Computed values

clean AlN(000-1) surface with aluminum adatoms in a (2×2) arrangement, reaction GaCl3(g) → GaCl2* + Cl* (dissociative adsorption; GaCl2 goes to the N rest atom and Cl to the Al adatom) at an adatom and the nearest rest atom (bare Al and bare N), in-plane supercell area 1.00 nm²
functional: r2SCAN+rVV10
net Bader charge of the reacting N atom at the saddle point: -2.16 e
net Bader charge of the reacting Al atom at the saddle point: 2.46 e
net Bader charge of the reacting Ga atom at the saddle point: 1.28 e
net Bader charge of the reacting Cl atom at the saddle point: -0.76 e

β-Si3N4(0001) with 6.0 NH2 and 6.0 NH per nm², reaction N-H* + SnMe4 → N-SnMe3* + CH4 (first ligand exchange), 1.50 nm² cell
functional: r2SCAN+rVV10
remark: charges from the smooth valence density
q_Bader(reacting N) at the TS: -1.71 e
q_Bader(reacting H) at the TS: 0.44 e
q_Bader(reacting Sn) at the TS: 1.71 e
q_Bader(reacting C) at the TS: -0.41 e